Sc₂MoAl₂Ga [C2/m] was studied in SCAN+rVV10, where its DOS within ~0.2 eV of EF equals 0.704 states/eV per atom.
AgAuIn₂S₄ [I4̄] was studied in GAM, where its calculated bandgap equals 0.37 eV.
CaPdGa₂Si [Imm2] was studied in DFT (r2SCAN), where its electrical resistivity at 300 K equals 16.5 μΩ-cm.
Mg₂CoZn₂Cd [C2/m] was studied in PET-OMat-S (machine-learned potential), where its lowest q = 0 optical phonon frequency ν_opt (minus sign if imaginary) equals 40.61 1/cm.